PBEsol on r²SCAN+rVV10 geometries gives Sn-alloyed CaTiO3 perovskite with 4 Sn on the Ti sublattice per 8 formula units (stress-free P1 structure, one SQS configuration, axes of the pseudocubic cell with a ≤ b ≤ c) (remark: not checked against measurements) an average Born effective charge of Sn along the a axis of 4.51 e, a mean Born effective charge Z*bb of Sn of 4.60 e, a mean tin Born dynamical charge along c of 4.62 e, an average Born effective charge of O along the a axis of -2.57 e, a mean Born effective charge Z*bb of O of -2.56 e and a mean oxygen Born dynamical charge along c of -2.56 e.

PBEsol on r²SCAN+rVV10 geometries predicts that a (100) TiO2/SnO2 SL (anatase) (1 and 1 cation planes in turn, stress-free, space group Pmma, the ideal anatase cell's axes) (remark: not checked against measurements) has an average Born effective charge of Sn along the a axis of 3.98 e, a mean Born effective charge Z*bb of Sn of 4.14 e, a mean tin Born dynamical charge along c of 4.91 e, an average Born effective charge of Ti along the a axis of 6.62 e, a mean Born effective charge Z*bb of Ti of 6.09 e and a mean titanium Born dynamical charge along c of 4.80 e.